First-principles data

a (111) superlattice of perovskite SrTiO3 and SrHfO3, 1 and 1 cation planes in turn, stress-free
functional: GGA-PBEsol
remark: not checked against measurements
ΔE$_{f}$ w.r.t. 0.5 SrTiO$_{3}$ + 0.5 SrHfO$_{3}$ (both perovskite): 64.7 meV per formula unit